Computed values

HfZrO4 (space group Pc), Ta on Hf's site, polar orthorhombic phase, Hf and Zr in alternate (001) planes, charge -1, spin 1, about C1 symmetry, nucleus: O with 1 Hf at 2.02 Å, 1 Zr at 2.08 Å and 1 Ta at 2.17 Å, 2.17 Å from the atom with the most spin by r2SCAN on HSE06 geometries => oxygen-17 quadrupole coupling constant (QCC) 1.70 MHz, N↑ − N↓ in the atom's Voronoi cell 0.065 electrons
monoclinic HfO2 (space group P21/c), S on O's site next to S on O's site, charge +1, spin 1/2, on the O site with 3 Hf at a mean 2.08 Å and the O site with 3 Hf at a mean 2.08 Å, about C1 symmetry, nucleus: O with 3 Hf at 2.08 to 2.12 Å, 2.6 Å from the atom with the most spin by r2SCAN on HSE06 geometries (remark: this charge is never the stable one) => oxygen-17 quadrupole coupling constant (QCC) -1.00 MHz, N↑ − N↓ in the atom's Voronoi cell 0.044 electrons
α-aluminium oxide (space group R-3c, no. 167), Ga-O pair (Ga(Al)–O(i)), charge +1, spin 1/2, about C1 symmetry, nucleus: O with 4 Al at 1.85 to 2.05 Å, 2.26 Å from the atom with the most spin by r2SCAN on HSE06 geometries => oxygen-17 quadrupole coupling constant (QCC) 1.30 MHz, N↑ − N↓ in the atom's Voronoi cell 0.134 electrons
monoclinic zirconium oxide (space group P21/c, no. 14), Se substituting for O, charge +3, spin 1/2, on the O site with 3 Zr at a mean 2.09 Å, about C1 symmetry, nucleus: O with 4 Zr at 2.12 to 2.31 Å, 2.94 Å from the atom with the most spin by r2SCAN on HSE06 geometries (remark: this charge is never the stable one) => oxygen-17 quadrupole coupling constant (QCC) -0.73 MHz, N↑ − N↓ in the atom's Voronoi cell 0.028 electrons
beta-gallia, Be-Li pair (Be(Ga)–Li(Ga)), charge 0, spin 1/2, on the Ga site with 4 O at a mean 1.84 Å and the Ga site with 4 O at a mean 1.84 Å, about C1 symmetry, nucleus: O with 2 Ga at 1.87 to 1.96 Å and 1 Li at 1.93 Å, with the most spin by r2SCAN on HSE06 geometries => oxygen-17 quadrupole coupling constant (QCC) -7.66 MHz, N↑ − N↓ in the atom's Voronoi cell 0.598 electrons
zirconium orthosilicate (space group I41/amd, no. 141), P-H pair (P(Si)–H(i)), charge -1, spin 1/2, about C1 symmetry, nucleus: O with 1 Si at 1.61 Å and 2 Zr at 2.20 to 2.22 Å, 2.22 Å from the atom with the most spin by PBEsol on HSE06 geometries (remark: this charge is never the stable one; the sign means little, as η is near 1) => oxygen-17 quadrupole coupling constant (QCC) 2.42 MHz
hafnon (hafnium orthosilicate), F-N pair (F(O)–N(O)), charge +1, spin 1/2, about Cs symmetry, nucleus: O with 1 Si at 1.63 Å and 2 Hf at 2.11 to 2.29 Å, 2.76 Å from the atom with the most spin, mean of 2 alike by DD-PBE0 on HSE06 geometries (remark: the sign means little, as η is near 1) => oxygen-17 quadrupole coupling constant (QCC) -2.79 MHz
magnesia, Li-N pair (Li(Mg)–N(O)), charge -1, spin 1/2, about C4v symmetry, nucleus: O with 6 Mg at 2.09 to 2.15 Å, 2.97 Å from the atom with the most spin, mean of 4 alike by r2SCAN on HSE06 geometries => oxygen-17 quadrupole coupling constant (QCC) -0.10 MHz, N↑ − N↓ in the atom's Voronoi cell 0.017 electrons
rutile titania, Ru substituting for Ti, charge +1, spin 3/2, about D2h symmetry, nucleus: O with 1 Ru at 1.96 Å and 2 Ti at 1.99 Å, 1.96 Å from the atom with the most spin, mean of 2 alike by r2SCAN on HSE06 geometries => oxygen-17 quadrupole coupling constant (QCC) -4.00 MHz, N↑ − N↓ in the atom's Voronoi cell 0.089 electrons
low quartz (silicon dioxide), Zr-K pair (Zr(Si)–K(i)), charge 0, spin 1/2, about C1 symmetry, nucleus: O with 1 Si at 1.58 Å and 1 Zr at 2.00 Å, 2.0 Å from the atom with the most spin by r2SCAN on HSE06 geometries (remark: this charge is never the stable one) => oxygen-17 quadrupole coupling constant (QCC) -2.47 MHz, N↑ − N↓ in the atom's Voronoi cell 0.040 electrons
zinc(II) oxide, Tc substituting for Zn, charge +1, spin 2, about Cs symmetry, nucleus: O with 3 Zn at 1.95 to 1.98 Å and 1 Tc at 2.19 Å, 2.19 Å from the atom with the most spin by r2SCAN on HSE06 geometries => oxygen-17 quadrupole coupling constant (QCC) -0.88 MHz, N↑ − N↓ in the atom's Voronoi cell 0.162 electrons
hexagonal lanthanum(III) oxide (space group P-3m1, no. 164), Zr-vacancy pair (Zr(La)–v(O)), charge +2, spin 1/2, on the O site with 4 La at a mean 2.39 Å, about C3v symmetry, nucleus: O with 6 La at 2.59 to 2.82 Å, 2.59 Å from the atom with the most spin, mean of 3 alike by r2SCAN on HSE06 geometries => oxygen-17 quadrupole coupling constant (QCC) 0.49 MHz, N↑ − N↓ in the atom's Voronoi cell 0.007 electrons